With the study of a defect (r2SCAN+rVV10, against HSE06's band edges), we obtain for a Mo substitutional on In (Mo_In) in InAsS4 (I-4) an energy of formation of the defect with the Fermi energy at the gap centre, in the growth limit that favours it of 2.13 eV.

Calculations on a Fe substitutional on Si (Fe_Si) in wurtzite carborundum with the study of a defect (r2SCAN, against HSE06's band edges) yield an energy of formation of the defect with the Fermi energy at the gap centre, in the growth limit that favours it of 3.03 eV.

With the study of a defect (r2SCAN+rVV10, against HSE06's band edges), we obtain for a Cl interstitial defect (Cl_i) in Cd3Se2S (Cc) an energy of formation of the defect with the Fermi energy at the gap centre, in the growth limit that favours it of 1.79 eV and an interstitial formation energy at mid-gap (elemental reference) of 0.37 eV.

Calculations on a Li interstitial defect (Li_i) in ordered InSb0.5As0.5 (P-4m2) with the study of a defect (r2SCAN+rVV10, against HSE06's band edges) yield an energy of formation of the defect with the Fermi energy at the gap centre, in the growth limit that favours it of -0.15 eV and an interstitial formation energy at mid-gap (elemental reference) of -1.07 eV.

With the study of a defect (r2SCAN, against HSE06's band edges, with one trapped carrier's self-interaction removed), we obtain for a Ca substitutional on Y (Ca_Y) in M'-yttrium orthotantalate (P2/c) an energy of formation of the defect with the Fermi energy at the gap centre, in the growth limit that favours it of -0.02 eV.

With the study of a defect (r2SCAN+rVV10, against HSE06's band edges), we obtain for a Zn substitutional on Ga (Zn_Ga) in ordered Ga0.25Al0.75Sb (P-43m) an energy of formation of the defect with the Fermi energy at the gap centre, in the growth limit that favours it of 0.01 eV.

With the study of a defect (r2SCAN, against HSE06's band edges), we obtain for a Cl interstitial defect (Cl_i) in ordered In1.5Ga0.5O3 (Ia-3) an energy of formation of the defect with the Fermi energy at the gap centre, in the growth limit that favours it of 4.44 eV and an interstitial formation energy at mid-gap (elemental reference) of 3.24 eV.

With the study of a defect (r2SCAN, against HSE06's band edges, with one trapped carrier's self-interaction removed), we obtain for a Na interstitial defect (Na_i) in α-cristobalite silicon(IV) oxide an energy of formation of the defect with the Fermi energy at the gap centre, in the growth limit that favours it of -0.75 eV and an interstitial formation energy at mid-gap (elemental reference) of -1.72 eV.

With the study of a defect (r2SCAN, against HSE06's band edges, with one trapped carrier's self-interaction removed), we obtain for a B-on-N antisite (B_N) in boron nitride (BN) (F-43m) an energy of formation of the defect with the Fermi energy at the gap centre, in the growth limit that favours it of 5.13 eV.

Calculations on interstitial F in Cu2MgSnTe4 (I-42m) with the study of a defect (r2SCAN+rVV10, against HSE06's band edges) yield an energy of formation of the defect with the Fermi energy at the gap centre, in the growth limit that favours it of 1.57 eV and an interstitial formation energy at mid-gap (elemental reference) of -3.25 eV.

With the study of a defect (r2SCAN+rVV10, against HSE06's band edges), we obtain for a Li interstitial defect (Li_i) in Bi2OS2 (P4/nmm) an energy of formation of the defect with the Fermi energy at the gap centre, in the growth limit that favours it of 0.64 eV and an interstitial formation energy at mid-gap (elemental reference) of -1.39 eV.

Calculations on a Si substitutional on P (Si_P) in ordered Ga0.875Al0.125P (F-43m) with the study of a defect (r2SCAN, against HSE06's band edges) yield an energy of formation of the defect with the Fermi energy at the gap centre, in the growth limit that favours it of 0.48 eV and a defect formation energy at mid-gap on the lowest-energy site under the most favorable growth conditions of 0.48 eV.